Within rev-vdW-DF2, vanadium on Mo's site beside O on Te's site in free-standing monolayer 2H-MoTe2 (remark: a lower bound, as the guest's own compounds aren't counted; not checked against measurements) is found to have a formation energy when neutral (Mo-rich, with V from bcc V and O from O2 gas) of -2.32 eV and a formation energy when neutral (Te-rich, with V from bcc V and O from O2 gas) of -2.59 eV.

Ru_i (intralayer) in free-standing monolayer 2H-WS2 was studied in r2SCAN+rVV10 (remark: the same atoms are lower as another defect; not checked against measurements), where its formation energy when neutral (from hcp Ru) equals 5.78 eV.

B-site Zr substitutional in a freestanding hexagonal BN sheet was studied in rev-vdW-DF2 (remark: depends on the cell's size; a lower bound, as the guest's own compounds aren't counted; not checked against measurements), where its formation energy when neutral (B-rich, with Zr from hcp Zr) equals 4.15 eV and its formation energy when neutral (N-rich, with Zr from hcp Zr) equals 1.60 eV.

Within HSE06 hybrid DFT, substitutional Si on the Ge site in a freestanding puckered GeSe monolayer (remark: not checked against measurements) is found to have a formation energy when neutral (from diamond-structure Si and diamond-structure Ge) of 0.49 eV.

Within rev-vdW-DF2, Cr adatom defect on a suspended 1T-HfS2 monolayer (remark: not checked against measurements) is found to have a formation energy when neutral (from bcc Cr) of 1.67 eV.

the F-on-S substitutional defect in unsupported monolayer 2H-MoS2 subjected to 2% equibiaxial compression was studied in r2SCAN+rVV10 (remark: not checked against measurements), where its formation energy when neutral (from F2 gas and α-S) equals -0.76 eV.